First-principles data

We ran r²SCAN+rVV10 on an isolated slab with 8 metal-atom layers built from bulk P42/nmc Hf0.5Zr0.5O2 in the (100) orientation (indexed using lattice parameters 3.6, 3.6 and 5.2 Å, alternating planes of hafnium and zirconium, uptake of 2 H2O per 37 Å² cell on each face) (remark: this method missed its lab check; rough, as the bare film leaves this phase) and found that its energy change from the bare film (per H2O taken up, negative if favorable) is -1.546 eV. We ran LDA on r²SCAN+rVV10 geometries on a Pca2_1 HfO2 (001) slab in vacuum (6 cation layers) (polar c axis, 2 NH3 adsorbed on each surface per 26 Å² cell, surfaces labeled by the as-cut polarization) (remark: not checked against measurements; the film left that phase as it relaxed, and what it became depends on the search; rough, as the bare film leaves this phase) and found that its energy change from the bare film (per NH3 taken up, negative if favorable) is -1.486 eV.